First-principles data

Mo$_3$O$_6$(PO$_4$)$_2$ (space group C2, no. 5) / r2SCAN+U / calculated smallest direct gap: 2.35 eV